Calculated properties

With TASK on r2SCAN geometries, we obtain for Tl-doped 3C-SiC (F-43m, 7.6×10²⁰ cm⁻³, 1.56% of C sites substituted) (regularly spaced neutral dopants, constrained to the pristine r2SCAN cell, no SO coupling) (remark: not checked against measurements) a calculated mean position of the second-lowest minority-spin-channel impurity band within the gap with respect to the valence-band top of 1.97 eV, a calculated bottom of the second-lowest minority-spin impurity band in the gap above the valence band edge of 1.79 eV, a calculated maximum energy of the second-lowest minority-spin in-gap impurity band above the VBM of 2.18 eV, an occupancy of the second-lowest minority-spin band of impurity states in the forbidden gap of 50 %, a Tl-projected weight of the second-lowest minority-spin IB in the gap of 32 % and a fraction of the second-lowest minority-spin in-gap impurity band localized on the neighbors of Tl of 24 %.
Calculations on GaN (space group P6_3mc) doped with 6.1×10²⁰ cm⁻³ of Sn replacing 1.39% of the N atoms (regularly spaced neutral dopants, constrained to the pristine r2SCAN cell, no SO coupling) with TASK on r2SCAN geometries (remark: not checked against measurements) yield a calculated mean position of the second-lowest minority-spin-channel impurity band within the gap with respect to the valence-band top of 1.76 eV, a calculated bottom of the second-lowest minority-spin impurity band in the gap above the valence band edge of 1.69 eV, a calculated maximum energy of the second-lowest minority-spin in-gap impurity band above the VBM of 1.82 eV, an occupancy of the second-lowest minority-spin band of impurity states in the forbidden gap of 50 %, a Sn-projected weight of the second-lowest minority-spin IB in the gap of 36 % and a fraction of the second-lowest minority-spin in-gap impurity band localized on the neighbors of Sn of 24 %.